{"compound": "Y₅Se₄S", "space_group": "I4/mmm", "method": "DFT-r2SCAN", "variation of reflectance R with polarisation at 633 nm [points]": 13}
{"compound": "rubidium vanadium oxide (RbV₄O₁₀)", "space_group": "C2/m", "method": "DFT-r2SCAN", "variation of reflectance R with polarisation at 633 nm [points]": 7, "redness minus yellowness (a* − b*)": 2.7}
{"compound": "scandium hafnium nitride (ScHf₂N₃)", "space_group": "Immm", "method": "DFT-r2SCAN", "variation of reflectance R with polarisation at 633 nm [points]": 3, "redness minus yellowness (a* − b*)": -43.7}
{"compound": "HfSeI", "space_group": "Pmmn", "method": "DFT-r2SCAN", "variation of reflectance R with polarisation at 633 nm [points]": 9}
{"compound": "strontium osmium oxide (Sr₃Os₂O₉)", "space_group": "R3̄m", "method": "DFT-r2SCAN", "variation of reflectance R with polarisation at 633 nm [points]": 3, "redness minus yellowness (a* − b*)": 5.1}
{"compound": "sodium barium niobium oxide (NaBaNb₂O₆)", "space_group": "P4/mmm", "system": "wavelength: 633, thickness: 10", "method": "DFT-r2SCAN", "variation of reflectance R with polarisation at 633 nm [points]": 0}
{"compound": "scandium selenide (Sc₁₁Se₁₂)", "space_group": "Cmmm", "method": "DFT-r2SCAN", "variation of reflectance R with polarisation at 633 nm [points]": 2, "redness minus yellowness (a* − b*)": 39.6}
{"compound": "TlSn2Se3", "space_group": "Immm", "method": "r²SCAN+rVV10", "variation of reflectance R with polarisation at 633 nm [points]": 1}